Calculated properties

crystal, space group, case, functional, remark, result, lab value
CdHg2STe2, C2, "neutral V_Cd center, 24 atoms/cell", r2SCAN, -, calculated largest Eg near the Fermi energy 1.432 eV; calculated HOMO-LUMO gap 0.000 eV, -
BaSr3Zr4O12, Pm, "neutral V_O center (site 1 of 8), 40 atoms/cell", r2SCAN, -, calculated largest Eg near the Fermi energy 3.357 eV; calculated HOMO-LUMO gap 0.756 eV, -
delafossite AgInO2, R-3m, "Zr_In center, 1/7 substitution", PBEsol, -, calculated largest Eg near the Fermi energy 0.506 eV; calculated HOMO-LUMO gap 0.000 eV, "undoped AgInO2 (α, delafossite, R-3m): band gap 1.9 eV"
Sr3As2, P-3m1, "Ge_As center, 1/12 substitution", HSE06, doubtful, calculated largest Eg near the Fermi energy 0.446 eV, -
Cd4Zn4SSe7, Pm, -, DD-r²SCANH, -, calculated largest Eg near the Fermi energy 2.247 eV; calculated HOMO-LUMO gap 2.247 eV, -
BaGeP2, I-42d, "neutral V_P center, 32 atoms/cell", HSE06, -, calculated largest Eg near the Fermi energy 0.926 eV; calculated HOMO-LUMO gap 0.000 eV, -
wurtzite GaN, P63mc, "Au substituting for Ga, 5.56% Au", DSH, -, calculated largest Eg near the Fermi energy 0.844 eV; calculated HOMO-LUMO gap 0.000 eV; net magnetic moment of the simulation cell (spin only) 2 μ_B; largest atomic spin magnetic moment 0.484 μ_B, "undoped GaN (wurtzite, P63mc): band gap 3.39 eV (298 K)"
Be2Zn3SSe4, I-4m2, -, HISS, -, calculated largest Eg near the Fermi energy 3.442 eV; calculated HOMO-LUMO gap 3.442 eV, -